{"formula": "TlInBr3", "sg": "R3", "case": "Pb substituting for In (site 2 of 2), 1 in 6", "xc": "DFT-HSE06", "remark": "doubtful", "net spin magnetic moment per cell [μB]": 0.500, "maximum atom-resolved spin moment [μB]": 0.169}
{"formula": "Na2HgBr4", "sg": "Cmmm", "case": "neutral Hg vacancy, 28-atom host supercell", "xc": "DFT-PBEsol", "net spin magnetic moment per cell [μB]": 2, "maximum atom-resolved spin moment [μB]": 0.172}
{"formula": "berndtite (tin disulfide)", "sg": "P-3m1", "case": "vanadium atom occupying a Sn lattice site, 1 out of 9", "xc": "r2SCAN+D3(BJ)", "remark": "doubtful", "net spin magnetic moment per cell [μB]": 0.998}
{"formula": "Ba3NiN2O", "sg": "P4/mmm", "case": "neutral Ba self-interstitial, 28-atom host supercell", "xc": "GAM", "net spin magnetic moment per cell [μB]": 6.001, "maximum atom-resolved spin moment [μB]": 0.875}
{"formula": "CsCr5S8", "sg": "C2/m", "case": "Cl atom occupying a S lattice site (site 1 of 4), 6.25% Cl doping", "xc": "DFT-PBEsol", "remark": "not the ground state; doubtful: the moment doesn't fit the electron count, so bands are partly filled on this k-mesh", "net spin magnetic moment per cell [μB]": 29.23, "maximum atom-resolved spin moment [μB]": 2.719}
{"formula": "Cs2GeBr6", "sg": "Fm-3m", "case": "neutral Br-on-Ge antisite defect, 36-atom host supercell", "xc": "DFT-r2SCAN", "net spin magnetic moment per cell [μB]": 1, "maximum atom-resolved spin moment [μB]": 0.351}
{"formula": "Pb2AlTaO6", "sg": "R-3", "case": "Ge atom occupying an Al lattice site, 1 out of 4", "xc": "DD-r2SCANH", "remark": "doubtful", "net spin magnetic moment per cell [μB]": 0.250, "maximum atom-resolved spin moment [μB]": 0.022}
{"formula": "Mg3HgS4", "sg": "Cmmm", "case": "As substituting for S (next to 2 Hg and 4 Mg), 1 in 16", "xc": "DFT-PBEsol", "remark": "doubtful", "net spin magnetic moment per cell [μB]": 0.181, "maximum atom-resolved spin moment [μB]": 0.036}
{"formula": "HfPtS2Se2", "sg": "P-3m1", "case": "Br atom occupying a Se lattice site, 1 out of 8", "xc": "DFT (LDA)", "remark": "doubtful", "net spin magnetic moment per cell [μB]": 0.000, "maximum atom-resolved spin moment [μB]": 0.000}
{"formula": "SnSb2Te4", "sg": "R-3m", "case": "W atom occupying a Sb lattice site, 1 out of 8", "xc": "r2SCAN+rVV10", "net spin magnetic moment per cell [μB]": 3, "maximum atom-resolved spin moment [μB]": 2.009}
{"formula": "BiSb3S3Te3", "case": "Sn substituting for Bi in a sheet, 1 in 4", "xc": "DFT (LDA)", "remark": "doubtful", "net spin magnetic moment per cell [μB]": 0.000, "maximum atom-resolved spin moment [μB]": 0.000}
{"formula": "Mn2Cr3GaS8", "sg": "R-3m", "case": "neutral Cr-on-Mn antisite defect, 28-atom host supercell", "xc": "BLYP", "net spin magnetic moment per cell [μB]": 0.999, "maximum atom-resolved spin moment [μB]": 3.892}
{"formula": "Li17CoO18", "sg": "R3m", "case": "far pair", "xc": "WC", "remark": "doubtful: the moment doesn't fit the electron count, so bands are partly filled on this k-mesh", "net spin magnetic moment per cell [μB]": 8.792, "maximum atom-resolved spin moment [μB]": 2.739}
{"formula": "PtBr2I2", "sg": "C2/m", "case": "Te atom occupying a Br lattice site, 1 out of 10", "xc": "r2SCAN+rVV10", "net spin magnetic moment per cell [μB]": 1, "maximum atom-resolved spin moment [μB]": 0.494}
{"formula": "chalcopyrite copper gallium telluride", "case": "Mn atom occupying a Cu lattice site, 1 out of 8", "xc": "DFT-r2SCAN", "net spin magnetic moment per cell [μB]": 4.074, "maximum atom-resolved spin moment [μB]": 4.241}
{"formula": "Cu2ZnSiS2Se2", "sg": "C2", "case": "Mn substituting for Cu, 1 in 8", "xc": "DFT-PBEsol", "remark": "doubtful: the moment doesn't fit the electron count, so bands are partly filled on this k-mesh", "net spin magnetic moment per cell [μB]": 4.111, "maximum atom-resolved spin moment [μB]": 3.466}
{"formula": "yttrium oxytungstate (Y2WO6)", "sg": "P4_2/mnm", "case": "Ca atom occupying an Y lattice site, 1 out of 8", "xc": "MS2", "remark": "doubtful: the k-mesh, or the interpolation on it, may be too coarse", "net spin magnetic moment per cell [μB]": 0.922, "maximum atom-resolved spin moment [μB]": 0.064}
{"formula": "europium(III) fluoride (EuF3)", "sg": "Pnma", "case": "Ti atom occupying a Eu lattice site, 25% Ti doping", "xc": "DFT-PBEsol", "net spin magnetic moment per cell [μB]": 19, "maximum atom-resolved spin moment [μB]": 6.266}
{"formula": "Na5Co2S4Br", "sg": "Imm2", "case": "Sb atom occupying a S lattice site, 1 out of 12", "xc": "DFT (LDA)", "remark": "doubtful: the moment doesn't fit the electron count, so bands are partly filled on this k-mesh", "net spin magnetic moment per cell [μB]": 0.682, "maximum atom-resolved spin moment [μB]": 1.788}
{"formula": "MgSb2P2O10", "sg": "P1", "case": "C atom occupying a P lattice site (site 1 of 2), 1 out of 6", "xc": "DFT (LDA)", "net spin magnetic moment per cell [μB]": 1, "maximum atom-resolved spin moment [μB]": 0.406}
{"formula": "LaCoH6", "sg": "R-3m", "case": "Ba atom occupying a La lattice site, 1 out of 4", "xc": "DFT-PBEsol", "net spin magnetic moment per cell [μB]": 1, "maximum atom-resolved spin moment [μB]": 0.238}
{"formula": "La2FeAlO6", "sg": "C2/m", "case": "Zn atom occupying an Al lattice site, 1 out of 4", "xc": "DFT-r2SCAN", "remark": "not the ground state", "net spin magnetic moment per cell [μB]": 19, "maximum atom-resolved spin moment [μB]": 3.974}
{"formula": "CaV2O5", "sg": "Pmmn", "case": "La atom occupying a Ca lattice site, 1 out of 4", "xc": "SOGGA", "remark": "doubtful", "net spin magnetic moment per cell [μB]": 0.004, "maximum atom-resolved spin moment [μB]": 1.093}
{"formula": "orthorhombic calcium titanate", "case": "Sc atom occupying a Ca lattice site, 1 out of 8", "xc": "DFT-r2SCAN", "remark": "doubtful: the moment doesn't fit the electron count, so bands are partly filled on this k-mesh", "net spin magnetic moment per cell [μB]": 0.689, "maximum atom-resolved spin moment [μB]": 0.082}
{"formula": "Ti2Si5C7", "sg": "R3m", "case": "N atom occupying a C lattice site (site 6 of 7), 3.57% N doping", "xc": "PBE0", "remark": "doubtful", "net spin magnetic moment per cell [μB]": 1}
{"formula": "BeCdGeO4", "sg": "I-4", "case": "Bi atom occupying a Ge lattice site, 1 out of 5", "xc": "DFT-r2SCAN", "net spin magnetic moment per cell [μB]": 1, "maximum atom-resolved spin moment [μB]": 0.174}
{"formula": "cubic tungsten trioxide", "case": "Sn atom occupying a W lattice site, 1 out of 8", "xc": "mBJ", "net spin magnetic moment per cell [μB]": 2, "maximum atom-resolved spin moment [μB]": 0.189}
{"formula": "alumina (Al2O3)", "sg": "Pm", "case": "N atom occupying an O lattice site (site 8 of 9), 1 out of 18", "xc": "DFT-PBEsol", "net spin magnetic moment per cell [μB]": 1, "maximum atom-resolved spin moment [μB]": 0.582}
{"formula": "CsCdZn3As3", "sg": "Pmm2", "case": "neutral As vacancy (next to 2 Cd and 2 Zn), 32-atom host supercell", "xc": "TM", "remark": "doubtful: the moment doesn't fit the electron count, so bands are partly filled on this k-mesh", "net spin magnetic moment per cell [μB]": 0.647, "maximum atom-resolved spin moment [μB]": 0.074}
{"formula": "SnSi5C6", "sg": "Cm", "case": "neutral Si vacancy (site 1 of 5), 36-atom host supercell", "xc": "DFT-PBEsol", "remark": "doubtful: the moment doesn't fit the electron count, so bands are partly filled on this k-mesh", "net spin magnetic moment per cell [μB]": 1.11, "maximum atom-resolved spin moment [μB]": 0.278}
{"formula": "Zr3GeO8", "sg": "I-42m", "case": "Re substituting for Ge, 1 in 4", "xc": "MS0", "net spin magnetic moment per cell [μB]": 1}
{"formula": "LaSc3O6", "sg": "R3", "case": "neutral Cu at an interstitial site, 40-atom host supercell", "xc": "DFT-r2SCAN", "net spin magnetic moment per cell [μB]": 1, "maximum atom-resolved spin moment [μB]": 0.242}